Calculated properties

| crystal | symmetry | case | lab value | theory | result |
|---|---|---|---|---|---|
| rhombohedral YScO2 | R-3m | at 12 GPa | - | SevenNet-0 (machine-learned potential) | softest optical mode frequency at q = 0 (negative if unstable) 66.41 cm⁻¹ |
| orthorhombic In3SbS2 | Immm | at 0.5 GPa | - | PBEsol | softest optical mode frequency at q = 0 (negative if unstable) -28.36 cm⁻¹ |
| tetragonal Ta5Rh | P4/mmm | - | - | HSE06 | softest optical mode frequency at q = 0 (negative if unstable) 74.64 cm⁻¹ |
| ScCoNiB2 | I-4m2 | - | - | SevenNet-0 (machine-learned potential) | softest optical mode frequency at q = 0 (negative if unstable) 141.1 cm⁻¹ |
| Sc3CoPd2 | P4/mmm | - | - | HSE06 | softest optical mode frequency at q = 0 (negative if unstable) 90.22 cm⁻¹ |
| orthorhombic Cu2CdSnS2Te2 | Fmm2 | at 1 GPa | - | r2SCAN | softest optical mode frequency at q = 0 (negative if unstable) 45.36 cm⁻¹ |
| orthorhombic RbIO3 | Pmn21 | on the lattice of CsIO3 | - | PBE0-1/3+SOC | softest optical mode frequency at q = 0 (negative if unstable) -39.23 cm⁻¹ |
| tetragonal AuGaTe2 | I-42d | +1.2% uniaxial strain along [110] | - | r2SCAN | softest optical mode frequency at q = 0 (negative if unstable) 18.46 cm⁻¹ |
| rhombohedral Cd3HgZn3Te7 | R3m | - | - | PET-MAD-S 1.6 (machine-learned potential) | softest optical mode frequency at q = 0 (negative if unstable) 16.87 cm⁻¹ |
| CoNi5 | Cmmm | on the lattice of CoCu5 | - | PBEsol | softest optical mode frequency at q = 0 (negative if unstable) 166.7 cm⁻¹ |
| cubic Pd3Ag | Pm-3m | -2.25% biaxial strain in the (001) plane | - | EAM (force field) | softest optical mode frequency at q = 0 (negative if unstable) 118.2 cm⁻¹ |
| cubic Ba2TiFeO6 | Fm-3m | - | - | PET-OMat-S (machine-learned potential) | softest optical mode frequency at q = 0 (negative if unstable) 121.2 cm⁻¹ |
| B2 TiRu | Pm-3m | -1.5% uniaxial strain along [111] | - | r2SCAN | softest optical mode frequency at q = 0 (negative if unstable) 226.9 cm⁻¹ |
| orthorhombic BaZnO2 | Cmcm | +2% biaxial strain in the (010) plane | - | PBEsol | softest optical mode frequency at q = 0 (negative if unstable) 67.25 cm⁻¹; relative permittivity εr (electronic contribution, averaged over directions) 4.585; static refractive index n(0) averaged over directions 2.141 |
| triclinic HfZrTiTeSe5 | P1 | - | - | rVV10 | softest optical mode frequency at q = 0 (negative if unstable) 56.47 cm⁻¹ |
| orthorhombic PbO2 | Pnnm | - | - | MACE-MPA-0 (machine-learned potential) | softest optical mode frequency at q = 0 (negative if unstable) 67.31 cm⁻¹ |
| GeSe2 | I-42d | +3% biaxial strain in the (110) plane | unstrained GeSe2 (phase not stated): refractive index = 2.65 (at 589 nm, least principal value) | PBEsol | softest optical mode frequency at q = 0 (negative if unstable) 41.95 cm⁻¹; relative permittivity εr (electronic contribution, averaged over directions) 7.996; static refractive index n(0) averaged over directions 2.828 |
| monoclinic LuScAu2O6 | P2/m | +4.5% biaxial strain in the (100) plane, other dimensions held | - | PET-MAD-S 1.6 (machine-learned potential) | softest optical mode frequency at q = 0 (negative if unstable) 18.81 cm⁻¹ |
| orthorhombic TlInS | Cmcm | -0.8% biaxial strain in the (001) plane | - | r2SCAN | softest optical mode frequency at q = 0 (negative if unstable) 28.69 cm⁻¹ |
| rhombohedral Ba2CoGa | R3m | - | - | SevenNet-l3i5 (machine-learned potential) | softest optical mode frequency at q = 0 (negative if unstable) 39.19 cm⁻¹ |
| cubic MgO | Fm-3m | +1.5% shear strain between [001] and [110] | unstrained MgO (Fm-3m): electronic permittivity = 3.01, refractive index = 1.74 (at 589 nm) | LDA | softest optical mode frequency at q = 0 (negative if unstable) 413.9 cm⁻¹; relative permittivity εr (electronic contribution, averaged over directions) 3.098; static refractive index n(0) averaged over directions 1.760 |
| tetragonal TiRu5Si4 | P4/mmm | - | - | MACE-MPA-0 (machine-learned potential) | softest optical mode frequency at q = 0 (negative if unstable) 66.85 cm⁻¹ |
| tetragonal Ta5V | P4/mmm | -1.5% uniaxial strain along [110] | - | HSE06 | softest optical mode frequency at q = 0 (negative if unstable) 47.57 cm⁻¹ |
| orthorhombic CdHgZn2S4 | Amm2 | - | - | Stillinger-Weber (force field) | softest optical mode frequency at q = 0 (negative if unstable) 63.59 cm⁻¹ |